[PBEsol] Hf3Zr9O4 in R32, S substituting for O (next to 3 Hf and 3 Zr), 1 in 8: substitution energy = 2.8 eV
[HSE06] Nb2Zr2B3 in No. 12: calculated band gap = 0.0 eV